Computed values

* monoclinic ZnGeN₂ [No. 14], uniaxially strained by +2% along [100]: DFT-PBE direction-averaged hole mass m_h (harmonic mean) 0.543 mₑ, strain energy 2.646 meV per atom, uniaxial stress (tension positive) 3.543 GPa
* monoclinic SnMgO₂ [No. 11], biaxially strained by -1.5% in the (001) plane: DFT-PBEsol (remark: doubtful) direction-averaged hole mass m_h (harmonic mean) 1.173 mₑ